Calculations on a (100)-oriented surface of epsilon-dititanium nitride [P42/mnm, tetragonal] (9.9 Å film) with PET-OMat-S (machine-learned potential) yield a surface energy of 2.5 J/m². Calculations on a (101)-oriented surface of LaRu2P2 [I4/mmm, tetragonal] (11.4 Å film) with DFT (PBE) yield a surface energy of 1.5 J/m².